Computed values

Compound	Symmetry	Case	Theory	Remark	Result
MgCd3O4	Pmmm	Li on Mg's site, in the growth that favours it most	r2SCAN with HSE06 band edges	-	formation energy at the VBM for charge state +1 0.99 eV; formation energy at the VBM for charge state 0 0.92 eV; formation energy at the VBM for charge state -1 0.93 eV
ZnHgS2	Pmn2_1	point defect H_i, under the most favorable growth conditions for the defect	r2SCAN with HSE06 band edges	-	formation energy at the VBM for charge state +1 0.23 eV; formation energy at the VBM for charge state 0 1.71 eV; formation energy at the VBM for charge state -1 3.75 eV
ZnGaAlO4	Imma	Al vacancy, in the growth that favours it most	r2SCAN with HSE06 band edges	-	formation energy at the VBM for charge state +2 4.63 eV; formation energy at the VBM for charge state +1 5.20 eV; formation energy at the VBM for charge state -2 9.33 eV; formation energy at the VBM for charge state -3 12.14 eV
Ti5BaO11	P2_1/c	point defect O_i, under the most favorable growth conditions for the defect	r2SCAN with HSE06 band edges	further charges may be stable	formation energy at the VBM for charge state -2 7.56 eV
YSi3N5	P2_12_12_1	point defect V_Y, under the most favorable growth conditions for the defect	r2SCAN with HSE06 band edges	-	formation energy at the VBM for charge state +3 4.88 eV; formation energy at the VBM for charge state +1 6.22 eV; formation energy at the VBM for charge state -2 9.26 eV; formation energy at the VBM for charge state -3 11.31 eV
Zr3O3N2	Cm	point defect V_N, 2a site (0.56, 0, 0.36), most favorable growth conditions for the defect	r2SCAN with HSE06 band edges	further charges may be stable	formation energy at the VBM for charge state +3 -4.19 eV; formation energy at the VBM for charge state +2 -2.50 eV; formation energy at the VBM for charge state +1 -0.29 eV
PtO2N2	R-3m	point defect C_O, in equilibrium with the competing phases the host would decompose into	r2SCAN+rVV10 with HSE06 band edges	further charges may be stable	formation energy at the VBM for charge state 0 4.80 eV; formation energy at the VBM for charge state -1 7.13 eV; formation energy at the VBM for charge state -2 11.00 eV
BiAl2Sb	I-42d	point defect Sb_Bi, under the most favorable growth conditions for the defect	r2SCAN+rVV10 with HSE06 band edges	Its formation energy is below zero at every Fermi level, so either the crystal takes up this defect in bulk, or a competing phase that would limit it isn't listed	formation energy at the VBM for charge state 0 -0.21 eV
Al2Mg3Si3O12	Ia-3d	point defect Mg_Al, under the most favorable growth conditions for the defect	r2SCAN with HSE06 band edges	further charges may be stable	formation energy at the VBM for charge state 0 2.06 eV; formation energy at the VBM for charge state -1 3.65 eV
GaCd2AgSe4	I-42m	point defect V_Ga, under the most favorable growth conditions for the defect	r2SCAN+rVV10 with HSE06 band edges	further charges may be stable	formation energy at the VBM for charge state -3 5.35 eV
ScYRb2Te4	P2/m	point defect Rb_Y, under the most favorable growth conditions for the defect	r2SCAN+rVV10 with HSE06 band edges	further charges may be stable	formation energy at the VBM for charge state -1 2.67 eV; formation energy at the VBM for charge state -2 2.99 eV
Ga2Ag2SeS3	C2	point defect Se_S, 4c site at fractional coordinates (0.25, 0.23, 0.29), growth optimized for forming this defect	r2SCAN with HSE06 band edges	-	formation energy at the VBM for charge state 0 0.03 eV